First-principles data

crystal, space group, method, result
Pd2TiHf, P4/mmm, r²SCAN, hafnium electric field gradient (Vzz) -5.34 ×10²¹ V/m²; asymmetry parameter η of the Hf EFG tensor 0.19; Hf quadrupolar coupling magnitude 435 MHz; highest-frequency Hf NQR line 93.0 MHz; titanium electric field gradient (Vzz) 1.69 ×10²¹ V/m²; asymmetry parameter η of the Ti EFG tensor 0.31
VS3, P21/m, r2SCAN+rVV10, band-gap shift per unit pressure -40.7 meV/GPa; calculated band gap volume deformation potential 1.58 eV; calculated change in the smallest direct energy gap per unit volumetric strain 0.87 eV; logarithmic derivative of the magnetic moment with respect to volume 0.54; incompressibility K 38.9 GPa